Calculated properties

Formula & Case & Method & Remark & Result \\
\hline
gaseous Pd(PF3) & name: (trifluorophosphine)palladium & binary-encounter-Bethe (BEB) theory on Hartree-Fock orbitals with an ωB97M-V threshold & not checked against measurements; Hartree-Fock's electronic state may differ from DFT's & total ionization cross section at an incident electron energy of 70 eV 10.6 Å²; total ionization cross section at an incident electron energy of 100 eV 11.0 Å²; total ionization cross section at an incident electron energy of 200 eV 9.69 Å²; total ionization cross section at an incident electron energy of 500 eV 6.24 Å²; total ionization cross section at an incident electron energy of 1000 eV 3.93 Å² \\
(0001) surface of β-Si3N4 with NH2 and NH coverages of 6.0 and 6.0 nm⁻² & N atom (in C9H17HfN2; bonded to 2 C and Hf; accepting an H bond from N; one of 2 alike) of the adsorbed product of the step N-H* + HfCp(NMe2)3 → N-Hf(C5H5)(NMe2)2* + HNMe2, coverage 0.67 per nm² & PBEsol ΔSCF on r²SCAN+rVV10 geometries & not checked against measurements; the product may have lower forms & ΔBE(N 1s) vs. N bonded to 2 C and 1 Hf in HfCp(NMe2)3(g) -1.02 eV \\
tetragonal (P42/nmc) Hf0.25Zr0.75O2 with Ce on 6.25% of the cation sites & stress-free, one quasi-random Zr23Hf7Ce2O64 cell & r²SCAN+rVV10 & not checked against measurements & mean optical dielectric constant 5.16 \\
slab model of the orthorhombic Pca21 Hf0.5Zr0.5O2 (011) surface (free-standing, 8 cation layers) & polar axis c, Hf and Zr in alternate planes, with 2 H2O taken up on each face and 1 × (H⁺ taken off on the positive face and H⁺ added on the negative face) per 37 Å² cell & r²SCAN+rVV10 & not checked against measurements & diagonal component of the surface stress tensor along the 5.25 Å cell edge (tension positive) -0.60 N/m; surface stress σs perpendicular to the 5.25 Å cell vector (negative if compressive) 1.37 N/m; shear surface stress along the 5.25 Å cell edge (absolute value) 0.13 N/m \\